Simulation summary

Task: estimate the WC result for ZrTiSi2 in P21/m.
Answer: mean density of states in a window of roughly ±0.2 eV centred on EF 0.298 states/eV per atom

Q: What does r2SCAN+SOC give for Ta3Mo2C5 in Immm (-1% biaxial strain in the (100) plane)?
A: The mean density of states in a window of roughly ±0.2 eV centred on EF is 0.444 states/eV per atom.

Task: estimate the SCAN result for W3Re in Immm (-1.6% uniaxial strain along [010]).
Answer: mean density of states in a window of roughly ±0.2 eV centred on EF 0.578 states/eV per atom and average vF 6.757 10⁵ m/s

Q: What does GGA-PBEsol give for PtPd in Pm-3m?
A: The mean density of states in a window of roughly ±0.2 eV centred on EF is 1.125 states/eV per atom and the average vF is 5.150 10⁵ m/s.

Task: estimate the r²SCAN result for TaNbHf3Mn in R3m.
Answer: mean density of states in a window of roughly ±0.2 eV centred on EF 0.663 states/eV per atom

Q: What does GGA-PBEsol give for an isolated sheet of Nb2Se3S (+2.25% biaxial strain in its plane)?
A: The mean density of states in a window of roughly ±0.2 eV centred on EF is 0.800 states/eV per atom, the energy relative to the unstrained structure is 12.50 meV atom⁻¹ and the mean normal membrane stress (tension positive) is 2.751 N/m.

Task: estimate the DFT-LDA result for WRu in P4/mmm (on the lattice of NbRu).
Answer: mean density of states in a window of roughly ±0.2 eV centred on EF 1.459 states/eV per atom and average vF 3.956 10⁵ m/s

Q: What does DFT-LDA give for RhAl in Pm-3m (on the lattice of NiAl)?
A: The mean density of states in a window of roughly ±0.2 eV centred on EF is 0.192 states/eV per atom, the average vF is 6.957 10⁵ m/s, the GH is 161.6 GPa, the Young's modulus (Voigt–Reuss–Hill average) is 424.0 GPa, the c11 is 547.9 GPa and the c12 is 288.6 GPa.